Calculated properties

Calculations on the gas-phase ligand exchange Ni(CH2CHCH2)Cp + SiH2I2 → NiCpI + SiH2ICH2CHCH2 with transition-state theory with Eckart tunneling on PBE0-D3(BJ)//ωB97X-D3(BJ) (remark: not checked against measurements; needs a change of spin, so may be far slower; another path, which needs no crossing of spins, may set the rate) yield a log10 of the HPL rate coefficient (cm³ molecule⁻¹ s⁻¹) on the triplet PES at 100 °C of -23.7, a log10 of the HPL rate coefficient (cm³ molecule⁻¹ s⁻¹) on the triplet PES at 200 °C of -21.8, a log10 of the HPL rate coefficient (cm³ molecule⁻¹ s⁻¹) on the triplet PES at 300 °C of -20.5 and a log10 of the HPL rate coefficient (cm³ molecule⁻¹ s⁻¹) on the triplet PES at 400 °C of -19.6. With PBEsol on r2SCAN geometries, we obtain for interstitial O (4.1 Å into the monoclinic HfO2(010) from the electrode's outer plane; nearest its centre are O at 0.0 Å, Hf at 1.9 Å and Hf at 2.0 Å) in a stack of TiN(001)–monoclinic HfO2(010)–TiN(001) sandwich structure (remark: atoms' shifts narrowly missed their lab check; one small model of the interface; the stack has a lower, rebuilt form; includes a wider rearrangement of the stack; atoms move off their sites) an initial-state Hf 4f binding energy shift due to the defect, for a single atom 1.9 Å from the defect centre of -0.76 eV, an initial-state Hf 4f binding energy shift due to the defect, for a single atom 2.0 Å from the defect centre of 0.14 eV, an initial-state O 1s binding energy shift due to the defect, for a single atom 2.5 Å from the defect centre of -0.04 eV, an initial-state O 1s binding energy shift due to the defect, for a single atom 2.6 Å from the defect centre of -0.54 eV, an initial-state contribution to the defect-induced O 1s binding-energy shift ΔEB of an individual atom 2.8 Å from the defect center (algebraically 3rd highest of 3 distinct shifts at that distance) of -0.49 eV and a defect-induced initial-state O 1s binding-energy shift for one atom 2.8 Å from the defect center (2nd highest value among 3 site types at that distance) of -0.41 eV. With r2SCAN, we obtain for SiO2 (P42/mnm) (rutile-type structure, in tension along [100], other stresses relaxed) (remark: past the first instability in r2SCAN) a Si-O bond length (most elongated bond of this type) under a tensile strain of 12.5% of 1.971 Å, a Si-O bond length (most elongated bond of this type) under a tensile strain of 15% of 2.014 Å, a Si-O bond length (most elongated bond of this type) under a tensile strain of 17.5% of 2.060 Å, a Si-O bond length (most elongated bond of this type) under a tensile strain of 20% of 2.108 Å, a Si-O bond length (most elongated bond of this type) under a tensile strain of 22.5% of 2.157 Å and a Si-O bond length (most elongated bond of this type) under a tensile strain of 25% of 2.206 Å. With ωB97M-V/SMD//B3LYP-D4, we obtain for first intermediate, Si-N hydrolysis of SiF3-NHSiH3 (silicon nitride cluster) by H₂O, aq. (4 further explicit waters, in pure water, associative path; at this point: adduct) a Wiberg bond index of the Si–N bond to the leaving group of 0.76, a partial charge on the central Si from IAO population analysis of 1.98 e, a leaving-nitrogen IAO charge of -1.19 e and a Wiberg bond order of the new Si–O bond of 0.55.